DFT results

Nb2Se5 (space group R-3m) was studied in r2SCAN+rVV10, where its mass per unit volume equals 6.24 g/cm^3, its decomposition energy ΔEd (compound minus competing phases) equals 236 meV atom⁻¹, its E_coh equals 4.52 eV atom⁻¹ and its N(EF) equals 0.57 per eV per atom. Within r2SCAN+rVV10, ZnMnCrTe3 (space group P3m1) is found to have a mass per unit volume of 6.13 g/cm^3, a decomposition energy ΔEd (compound minus competing phases) of 41 meV atom⁻¹, an E_coh of 3.19 eV atom⁻¹ and a N(EF) of 0.15 per eV per atom. tetragonal ZrO2 (space group P4/nmm) was studied in r²SCAN, where its mass per unit volume equals 6.51 g/cm^3, its decomposition energy ΔEd (compound minus competing phases) equals 193 meV atom⁻¹ and its E_coh equals 7.34 eV atom⁻¹. In the lab, ZrO2 (phase not stated) shows a density of 6.1 g/cm³ (structural zirconia ceramic) and a cohesive energy of 7.7 eV per atom (heat of atomization, solid oxide). Within r2SCAN+rVV10, monoclinic Sc3Si4Bi3 (space group P2/m) is found to have a mass per unit volume of 6.35 g/cm^3, a decomposition energy ΔEd (compound minus competing phases) of 67 meV atom⁻¹, an E_coh of 4.42 eV atom⁻¹ and a N(EF) of 0.37 per eV per atom. Within r2SCAN+U, Y2Cu2O5 (space group Pbam) is found to have a mass per unit volume of 6.35 g/cm^3 and a decomposition energy ΔEd (compound minus competing phases) of 132 meV atom⁻¹. Within r2SCAN+rVV10, 3R-CaGe2 is found to have a mass per unit volume of 4.35 g/cm^3, a decomposition energy ΔEd (compound minus competing phases) of -46 meV atom⁻¹, an E_coh of 4.02 eV atom⁻¹ and a N(EF) of 0.15 per eV per atom. Within r²SCAN, triclinic Ba2SnMo2N4 (space group P-1) is found to have a mass per unit volume of 5.02 g/cm^3, a decomposition energy ΔEd (compound minus competing phases) of 166 meV atom⁻¹, an E_coh of 4.85 eV atom⁻¹ and a N(EF) of 0.22 per eV per atom. Within r²SCAN, orthorhombic Ir4Si3 (space group Pnma) is found to have a mass per unit volume of 13.85 g/cm^3, a decomposition energy ΔEd (compound minus competing phases) of 170 meV atom⁻¹, an E_coh of 6.60 eV atom⁻¹ and a N(EF) of 0.39 per eV per atom. Within r²SCAN, Y5N4 (space group P-1) is found to have a mass per unit volume of 5.55 g/cm^3, a decomposition energy ΔEd (compound minus competing phases) of 11 meV atom⁻¹, an E_coh of 6.15 eV atom⁻¹ and a N(EF) of 0.18 per eV per atom. Within r²SCAN, trigonal Cr5Ge (space group P-3m1) is found to have a mass per unit volume of 6.74 g/cm^3, a decomposition energy ΔEd (compound minus competing phases) of 35 meV atom⁻¹, an E_coh of 3.52 eV atom⁻¹ and a N(EF) of 0.27 per eV per atom. CrV2O6 (space group P42/mnm) was studied in r2SCAN+U, where its mass per unit volume equals 4.72 g/cm^3, its decomposition energy ΔEd (compound minus competing phases) equals 43 meV atom⁻¹ and its N(EF) equals 0.08 per eV per atom. Within r²SCAN, PbF2 (space group P42/mnm) is found to have a mass per unit volume of 6.64 g/cm^3, a decomposition energy ΔEd (compound minus competing phases) of 95 meV atom⁻¹ and an E_coh of 3.99 eV atom⁻¹. In experiments on PbF2 (phase not stated), the density is 8.24 g/cm³ (293 K, one of two values) and the cohesive energy is 3.51 eV per atom (heats of formation). Within r²SCAN, orthorhombic GdLuO3 (space group Pnma) is found to have a mass per unit volume of 9.19 g/cm^3, a decomposition energy ΔEd (compound minus competing phases) of 46 meV atom⁻¹ and an E_coh of 7.12 eV atom⁻¹. monoclinic W2CuSn (space group P2_1/m) was studied in r²SCAN, where its mass per unit volume equals 12.92 g/cm^3, its decomposition energy ΔEd (compound minus competing phases) equals 89 meV atom⁻¹, its E_coh equals 5.68 eV atom⁻¹ and its N(EF) equals 0.36 per eV per atom. Fe5B2P (space group I4/mcm) was studied in r²SCAN, where its mass per unit volume equals 7.11 g/cm^3, its decomposition energy ΔEd (compound minus competing phases) equals -3 meV atom⁻¹, its E_coh equals 5.18 eV atom⁻¹ and its N(EF) equals 0.57 per eV per atom. orthorhombic Co4GeSi (space group Pmn2_1) was studied in r²SCAN, where its mass per unit volume equals 8.54 g/cm^3, its decomposition energy ΔEd (compound minus competing phases) equals 53 meV atom⁻¹, its E_coh equals 4.72 eV atom⁻¹ and its N(EF) equals 0.49 per eV per atom. Zn2O(CN2) (space group P-4m2) was studied in r2SCAN+rVV10, where its mass per unit volume equals 4.20 g/cm^3, its decomposition energy ΔEd (compound minus competing phases) equals 12 meV atom⁻¹ and its E_coh equals 4.57 eV atom⁻¹. Within r2SCAN+U, monoclinic Sc2Ti3IrO12 (space group P2) is found to have a mass per unit volume of 5.20 g/cm^3 and a decomposition energy ΔEd (compound minus competing phases) of 49 meV atom⁻¹. Within r²SCAN, monoclinic NaAuHfO3 (space group C2/m) (non-spin-polarized) is found to have a mass per unit volume of 8.79 g/cm^3 and an E_coh of 5.59 eV atom⁻¹. Within r²SCAN, rhombohedral Cu2C (space group R-3m) is found to have a mass per unit volume of 6.58 g/cm^3, a decomposition energy ΔEd (compound minus competing phases) of 175 meV atom⁻¹, an E_coh of 4.96 eV atom⁻¹ and a N(EF) of 0.22 per eV per atom. Within r²SCAN, tetragonal Lu4TiN5 (space group I4/m) is found to have a mass per unit volume of 10.95 g/cm^3, a decomposition energy ΔEd (compound minus competing phases) of 69 meV atom⁻¹, an E_coh of 6.57 eV atom⁻¹ and a N(EF) of 0.19 per eV per atom. Within r²SCAN, monoclinic LaHfO (space group P2_1/m) is found to have a mass per unit volume of 7.42 g/cm^3, a decomposition energy ΔEd (compound minus competing phases) of 397 meV atom⁻¹, an E_coh of 6.03 eV atom⁻¹ and a N(EF) of 0.47 per eV per atom. Within r²SCAN, MnO3 (space group Ama2) is found to have a mass per unit volume of 2.98 g/cm^3, a decomposition energy ΔEd (compound minus competing phases) of 392 meV atom⁻¹ and an E_coh of 4.04 eV atom⁻¹. tetragonal Sr2LaO3 (space group I4/mmm) was studied in r²SCAN, where its mass per unit volume equals 5.85 g/cm^3, its decomposition energy ΔEd (compound minus competing phases) equals 21 meV atom⁻¹, its E_coh equals 5.67 eV atom⁻¹ and its N(EF) equals 0.16 per eV per atom.